Relaxed structures from a DFT study of C on Si's site near the interface of SiO2 on the polar faces of 4H-SiC (model 3)

They can include metastable forms and reference structures, such as a clean host or a free molecule. Learned potentials proposed many of the starting structures, and made any amorphous part.

A periodic cell (C183H16O124Si237, charge +2), relaxed in HSE06:
560
Lattice="10.6704 11.089 0 -11.524 11.089 0 -0.2774 0.1456 26.3739" pbc="T T T"
C 4.066 4.432 0.627
C 3.275 7.458 0.593
C -8.445 10.197 0.618
C 3.697 15.587 0.6
C 2.865 18.58 0.57
C -5.537 9.629 0.671
C 5.508 9.633 0.695
C -0.385 11.137 0.744
C -3.488 11.883 0.665
C 7.608 11.866 0.699
C -6.513 12.611 0.712
C 4.604 12.609 0.704
C 1.53 13.27 0.745
C -1.397 14.106 0.729
C -4.405 14.849 0.686
C 6.711 14.847 0.681
C 0.723 16.318 0.741
C -0.972 3.003 0.766
C 1.157 5.175 0.765
C -1.799 5.957 0.803
C -4.774 6.703 0.756
C 6.296 6.694 0.774
C 0.343 8.152 0.793
C -2.567 8.968 0.814
C 8.535 8.999 0.83
C 2.413 10.403 0.83
C -2.242 17.057 0.787
C -0.122 19.274 0.784
C -11.328 11.2 0.97
C -9.65 13.038 0.96
Si 3.283 13.837 1.239
Si -2.269 4.251 1.348
Si 2.862 5.725 1.286
Si -6.061 7.934 1.302
Si 5.002 7.929 1.317
Si -6.786 10.88 1.299
Si 4.184 10.878 1.29
Si -1.745 12.355 1.277
Si -4.778 13.121 1.318
Si 6.299 13.12 1.327
Si -7.823 13.8 1.331
Si 0.298 14.585 1.339
Si -2.684 15.329 1.325
Si -5.696 16.05 1.32
Si 5.421 16.068 1.305
Si 2.436 16.815 1.268
Si 0.665 3.523 1.442
Si -0.11 6.446 1.385
Si -3.061 7.203 1.357
Si 2.035 8.648 1.375
Si -0.855 9.439 1.409
Si -3.881 10.184 1.369
Si 7.166 10.171 1.386
Si 9.287 12.386 1.354
Si -0.552 17.533 1.368
Si -3.505 18.29 1.358
Si 1.566 19.671 1.373
Si -1.297 20.529 1.492
Si 1.2 11.629 1.621
C -10.245 11.921 1.739
C -2.254 4.241 3.232
C 2.875 5.73 3.189
C -3.085 7.218 3.234
C -6.091 7.945 3.188
C 5 7.938 3.207
C -3.932 10.167 3.236
C 7.155 10.159 3.249
C -6.941 10.889 3.177
C 4.161 10.888 3.2
C -9.962 11.681 3.155
C -1.796 12.367 3.196
C 9.274 12.373 3.233
C -4.802 13.112 3.199
C 6.287 13.113 3.208
C -7.803 13.863 3.199
C 3.288 13.855 3.162
C 0.315 14.591 3.226
C -2.677 15.328 3.214
C -5.677 16.066 3.203
C 5.425 16.072 3.191
C 2.45 16.831 3.17
C -0.535 17.554 3.244
C -3.518 18.305 3.236
C 1.6 19.781 3.227
C 0.727 3.516 3.28
C -0.104 6.462 3.26
C 2.036 8.665 3.26
C -0.921 9.428 3.282
C -1.372 20.509 3.32
C 1.184 11.633 3.409
Si -3.535 5.484 3.848
Si 4.576 6.217 3.846
Si -4.374 8.437 3.85
Si -7.355 9.168 3.848
Si -8.213 12.15 3.824
Si -3.083 13.599 3.839
Si -6.08 14.348 3.84
Si 4.995 14.35 3.825
Si 2.024 15.093 3.829
Si -3.956 16.562 3.843
Si 4.152 17.307 3.83
Si 0.262 1.826 3.921
Si 2.454 4.02 3.861
Si -0.559 4.762 3.896
Si 1.605 6.952 3.883
Si -1.377 7.705 3.887
Si 6.71 8.427 3.862
Si 3.735 9.17 3.869
Si 0.766 9.889 3.949
Si 8.849 10.65 3.901
Si -2.215 10.657 3.876
Si -5.219 11.393 3.851
Si 5.859 11.387 3.857
Si 2.911 12.139 3.889
Si -0.118 12.883 3.907
Si 7.979 13.613 3.866
Si -0.965 15.823 3.861
Si 1.17 18.036 3.866
Si -1.815 18.771 3.899
Si 0.316 21.008 3.89
C 2.454 4.007 5.741
C -3.528 5.48 5.735
C 4.58 6.217 5.733
C -4.382 8.432 5.735
C 6.714 8.428 5.746
C -7.365 9.174 5.731
C -5.234 11.386 5.731
C 5.867 11.385 5.743
C -8.228 12.127 5.713
C -3.092 13.602 5.73
C 8 13.607 5.746
C -6.088 14.344 5.723
C 5.008 14.349 5.717
C 2.03 15.096 5.725
C -0.956 15.832 5.748
C -3.953 16.565 5.732
C 4.154 17.31 5.719
C 1.177 18.052 5.747
C 0.318 1.782 5.776
C -0.536 4.746 5.77
C 1.605 6.954 5.767
C -1.383 7.699 5.77
C 3.733 9.175 5.758
C -10.338 9.929 5.764
C 0.757 9.904 5.817
C -2.233 10.651 5.76
C 8.856 10.65 5.772
C 2.897 12.138 5.769
C -0.11 12.88 5.781
C -1.811 18.785 5.773
Si 0.752 3.522 6.393
Si -2.246 4.25 6.372
Si 2.883 5.729 6.387
Si -0.101 6.474 6.401
Si -3.094 7.205 6.37
Si -6.087 7.938 6.364
Si 5.006 7.938 6.379
Si 2.036 8.674 6.418
Si -0.957 9.42 6.416
Si 7.143 10.148 6.381
Si -3.945 10.151 6.369
Si -6.94 10.896 6.361
Si 4.163 10.896 6.389
Si -9.919 11.644 6.403
Si 1.18 11.645 6.407
Si -1.813 12.376 6.384
Si 9.273 12.374 6.391
Si -4.802 13.112 6.352
Si 6.284 13.113 6.359
Si -7.793 13.858 6.357
Si 3.308 13.866 6.37
Si 0.327 14.605 6.385
Si -2.664 15.333 6.357
Si -5.664 16.074 6.356
Si 5.431 16.076 6.351
Si 2.455 16.815 6.37
Si -0.527 17.555 6.39
Si -3.524 18.289 6.375
Si 1.608 19.77 6.389
Si -1.384 20.51 6.402
C -2.232 4.252 8.241
C -3.088 7.206 8.246
C -6.094 7.937 8.245
C -3.944 10.143 8.248
C -6.944 10.896 8.239
C -4.806 13.107 8.225
C 6.288 13.11 8.231
C -7.797 13.855 8.232
C 3.302 13.864 8.245
C -2.654 15.338 8.231
C -5.665 16.074 8.232
C 5.43 16.077 8.229
C -3.514 18.292 8.248
C 0.756 3.513 8.27
C 2.878 5.725 8.266
C -0.094 6.479 8.281
C 5.005 7.934 8.259
C 2.032 8.677 8.299
C -0.955 9.422 8.3
C 7.152 10.141 8.257
C 4.159 10.893 8.264
C -9.923 11.645 8.283
C 1.176 11.645 8.295
C -1.809 12.371 8.252
C 9.287 12.372 8.254
C 0.332 14.605 8.267
C 2.451 16.817 8.254
C -0.518 17.566 8.27
C 1.601 19.771 8.274
C -1.377 20.512 8.286
Si -4.369 14.843 8.831
Si 6.722 14.845 8.836
Si 2.037 2.283 8.915
Si -0.956 3.006 8.877
Si 4.149 4.487 8.883
Si 1.176 5.242 8.916
Si -1.802 5.984 8.883
Si -4.794 6.716 8.862
Si 6.304 6.713 8.869
Si 3.303 7.44 8.928
Si -2.657 8.918 8.919
Si -5.657 9.661 8.871
Si 5.44 9.658 8.889
Si -8.643 10.404 8.906
Si 2.455 10.404 8.921
Si -0.537 11.149 8.932
Si 10.559 11.148 8.927
Si -3.516 11.872 8.858
Si 7.576 11.872 8.863
Si -6.524 12.625 8.862
Si 4.57 12.627 8.873
Si 1.611 13.373 8.919
Si -1.379 14.093 8.872
Si 3.72 15.581 8.884
Si 0.751 16.329 8.909
Si -2.226 17.069 8.878
Si 2.874 18.532 8.911
Si -0.099 19.287 8.938
Si -3.082 20.005 8.917
Si 0.327 8.2 8.951
C -0.951 2.994 10.747
C -3.939 3.756 10.691
C -4.783 6.718 10.733
C -3.522 11.859 10.723
C 7.574 11.86 10.727
C -6.534 12.624 10.739
C -1.377 14.083 10.745
C -4.364 14.845 10.688
C -5.208 17.805 10.739
C -0.117 0.067 10.83
C 4.141 4.488 10.77
C 1.173 5.244 10.807
C -1.781 5.986 10.76
C 3.296 7.434 10.83
C -2.644 8.906 10.825
C -5.659 9.652 10.751
C 5.44 9.651 10.767
C -8.646 10.408 10.794
C 2.454 10.408 10.81
C -0.543 11.157 10.836
C 4.563 12.626 10.75
C -9.481 13.379 10.816
C 1.616 13.38 10.821
C 3.714 15.581 10.771
C 0.747 16.333 10.802
C -2.206 17.074 10.756
C 2.867 18.526 10.815
C -3.069 19.995 10.824
C 0.335 8.213 10.863
C -0.092 19.302 10.852
Si -2.22 4.25 11.303
Si -5.227 4.989 11.295
Si -4.805 13.111 11.269
Si 6.291 13.112 11.276
Si -2.645 15.337 11.301
Si -5.653 16.075 11.295
Si 0.736 3.518 11.406
Si -3.077 7.161 11.429
Si -6.078 7.921 11.377
Si 5.021 7.919 11.389
Si -3.946 10.14 11.375
Si 7.153 10.139 11.382
Si -6.929 10.893 11.379
Si 4.17 10.894 11.393
Si -9.92 11.651 11.429
Si 1.177 11.652 11.437
Si -1.86 12.384 11.422
Si 9.236 12.384 11.423
Si 0.309 14.608 11.406
Si -3.502 18.248 11.43
Si 2.87 5.703 11.473
Si -0.089 6.482 11.462
Si -9.05 8.7 11.483
Si 2.048 8.7 11.495
Si -0.951 9.442 11.513
Si -7.765 13.869 11.461
Si 3.331 13.872 11.466
Si 2.442 16.795 11.467
Si -0.514 17.57 11.457
Si -1.376 20.529 11.508
C -2.189 4.261 13.121
C -5.242 4.993 13.105
C -4.811 13.089 13.074
C 6.288 13.09 13.081
C -2.616 15.35 13.12
C -5.67 16.081 13.106
C -6.071 7.885 13.247
C -3.959 10.113 13.244
C 0.708 3.525 13.281
C -3.071 7.111 13.348
C 5.028 7.885 13.258
C 7.142 10.113 13.253
C -6.909 10.887 13.257
C 4.194 10.89 13.273
C -9.919 11.685 13.307
C 1.179 11.687 13.316
C -1.916 12.398 13.343
C 9.182 12.396 13.343
C 0.28 14.616 13.282
C -3.497 18.199 13.35
C 2.864 5.681 13.428
C -0.062 6.495 13.376
C -9.015 8.729 13.414
C 2.082 8.73 13.425
C -7.729 13.876 13.434
C 3.369 13.878 13.44
C 2.437 16.772 13.421
C -0.488 17.584 13.372
C -0.944 9.468 13.468
C -1.368 20.556 13.462
Si 0.238 1.803 13.83
Si -2.817 2.663 13.845
Si -4.358 8.356 13.825
Si 6.742 8.355 13.832
Si -5.202 11.425 13.753
Si 5.903 11.429 13.771
Si -0.19 12.894 13.833
Si -3.245 13.75 13.841
Si 4.206 17.232 13.849
Si -0.584 4.768 13.88
Si -3.562 5.27 13.863
Si 4.633 6.142 13.856
Si -7.24 9.165 13.949
Si -8.164 12.118 13.903
Si 2.934 12.12 13.914
Si -5.876 14.395 13.87
Si 5.222 14.397 13.873
Si -1.012 15.858 13.881
Si -3.99 16.357 13.863
Si 2.388 3.918 14.029
Si 1.651 7.004 14.032
Si -1.385 7.691 14.004
Si 3.859 9.167 13.959
Si -2.323 10.668 13.984
Si 8.78 10.665 13.987
Si 1.961 15.01 14.028
Si 1.225 18.093 14.025
Si -1.81 18.779 14.001
Si -10.289 10.001 14.055
Si 0.807 10.003 14.063
C -3.936 3.738 15.084
C -4.364 14.823 15.082
O 0.092 1.873 15.44
O -4.389 8.252 15.447
O -5.083 11.643 15.366
O 6.05 11.661 15.384
O -0.34 12.97 15.442
O -0.887 4.841 15.509
O -6.238 5.932 15.457
O 4.86 5.93 15.464
H -1.407 7.66 15.485
O 6.713 8.251 15.454
O -8.102 11.938 15.523
O 2.996 11.937 15.535
O -1.315 15.935 15.512
H -1.828 18.753 15.483
O -6.864 9.138 15.576
O 4.239 9.147 15.586
O -2.647 10.682 15.614
O 8.47 10.673 15.619
O 2.049 3.638 15.658
O 1.774 7.202 15.668
O -10.08 10.253 15.697
O 1.014 10.256 15.706
O 1.622 14.732 15.657
O 1.354 18.292 15.66
H -3.932 3.734 16.168
H -4.361 14.816 16.166
Si -3.996 11.1 16.43
Si 7.13 11.097 16.447
Si 1.014 2.653 16.505
Si -5.543 8.737 16.472
Si 5.56 8.742 16.478
Si 0.587 13.747 16.505
Si -9.124 11.265 16.578
Si 1.969 11.268 16.589
Si -0.578 4.891 17.093
Si 4.718 6.043 17.061
Si -1 15.985 17.096
Si 4.295 17.124 17.054
Si 1.871 6.761 17.223
Si 1.452 17.851 17.214
O -4.799 9.945 17.255
O 6.309 9.947 17.261
O -9.818 12.542 17.32
O 1.276 12.549 17.323
O -3.635 12.294 17.434
O 0.006 3.436 17.496
O 0.596 5.878 17.495
O 3.184 5.879 17.477
O -5.871 7.521 17.483
O 5.222 7.528 17.488
O 7.526 12.257 17.481
O -0.414 14.533 17.5
O 0.172 16.976 17.489
O 2.761 16.963 17.472
O -8.369 10.542 17.796
O 2.712 10.548 17.816
O 5.092 15.934 17.781
O -6.006 15.952 17.798
O -1.763 5.5 18.022
O -2.176 16.583 18.04
O 1.837 7.851 18.417
O 1.424 18.944 18.407
Si -3.918 12.745 18.934
Si 7.216 12.734 18.968
O 6.637 14.241 18.995
O -4.464 14.262 19.005
Si -5.768 15.196 19.202
Si 5.327 15.171 19.183
Si -1.46 6.276 19.438
O -0.571 7.646 19.434
Si -8.489 10.535 19.407
Si 2.585 10.539 19.428
Si -1.886 17.385 19.444
O -0.987 18.75 19.421
O 4.072 14.247 19.621
O -7.026 14.278 19.646
Si 0.928 8.216 19.718
O -4.999 11.773 19.667
O 6.151 11.752 19.707
O -2.518 12.633 19.739
Si 0.512 19.316 19.702
O -9.909 9.834 19.831
O 1.171 9.825 19.848
O 8.602 12.674 19.816
O -7.241 9.613 19.902
O 3.838 9.627 19.922
O -2.904 6.692 20.009
O -3.337 17.833 19.968
O -8.423 12.027 20.051
O 2.655 12.029 20.08
O -5.08 5.2 20.317
O -5.487 16.313 20.334
O -0.684 5.174 20.358
O -1.139 16.317 20.419
O -5.211 7.849 20.522
O 5.877 7.879 20.486
Si -4.307 6.536 20.776
Si -7.649 13.267 20.755
Si 3.453 13.267 20.76
Si -4.728 17.673 20.754
Si -6.298 8.936 21.024
Si 4.781 8.935 21.031
O 1.381 7.611 21.168
O 0.958 18.722 21.16
Si -5.226 11.69 21.276
Si 5.883 11.674 21.31
Si -2.436 12.714 21.34
Si 8.65 12.78 21.418
O -5.49 10.159 21.732
O -6.475 12.628 21.673
O 4.64 12.635 21.67
O -1.702 3.203 21.84
Si -0.741 4.496 21.814
O 5.587 10.149 21.762
O -8.588 14.118 21.756
O -2.009 14.19 21.767
O 2.538 14.151 21.755
Si -1.16 15.547 21.832
O 3.832 8.112 22.04
O -1.395 11.658 21.972
O -3.894 12.313 21.953
O 7.221 12.271 22.015
O 2.802 5.678 22.109
O -7.266 8.159 22.055
O 9.763 11.816 22.102
O 2.404 16.804 22.096
Si 2.488 7.261 22.29
O -4.368 17.536 22.333
Si 2.069 18.377 22.277
O 0.695 4.112 22.421
O -3.973 6.342 22.358
O 0.3 15.258 22.432
Si 2.292 4.23 22.609
Si 1.898 15.354 22.608
O -1.423 5.569 22.796
O -1.936 16.475 22.884
O -2.275 9.556 23.27
O 8.79 9.682 23.312
Si -2.836 5.957 23.423
Si -1.572 11.008 23.426
Si -3.288 17.099 23.434
Si 9.526 11.102 23.513
O 2.058 7.567 23.865
O 1.624 18.698 23.853
O -0.11 11.04 24.112
O 2.665 4.138 24.208
O 2.298 15.295 24.199
O -11.214 11.028 24.274
O -2.761 18.384 24.258
O -2.496 7.221 24.352
Si -3.018 8.715 24.426
O -2.508 11.836 24.442
O -3.29 4.837 24.472
O -4.632 8.685 24.491
O -3.947 16.155 24.545
Si -3.388 19.828 24.453
O 6.541 8.587 24.61
O 8.649 11.952 24.562
O 4.868 15.226 24.618
O 4.031 9.03 24.699
O -7.136 9.143 24.72
O 6.014 11.05 24.693
O -5.18 11.178 24.696
O 6.673 13.479 24.692
O -4.238 13.583 24.667
O -6.311 15.057 24.666
O 4.083 6.318 24.795
O 3.693 17.497 24.765
Si -7.889 7.723 25.023
Si 3.877 4.738 25.12
Si 3.202 7.672 25.053
Si 3.503 15.911 25.102
Si 5.429 9.628 25.223
Si -5.691 9.713 25.179
Si -3.912 12.104 25.178
Si 7.171 12.067 25.22
Si 6.34 14.948 25.195
Si -4.794 14.973 25.208
Si 0.406 11.483 25.562
Si -10.752 11.518 25.71
O 0.943 13.054 25.722
O -2.539 9.39 25.805
O 8.639 9.428 25.831
O 1.754 10.552 25.798
O 1.314 1.967 25.945
O -9.209 10.785 25.898
H -1.215 3.185 26.045
H 0.811 5.294 26.044
H -5.028 6.855 26.036
H 4.335 12.738 25.98
H -6.789 12.771 25.99
H -1.64 14.274 26.005
H 0.392 16.448 26.017
H -2.052 6.12 26.087
H 6.041 6.837 26.054
H 0.062 8.309 26.071
H -2.493 17.22 26.072
H -0.442 19.427 26.062
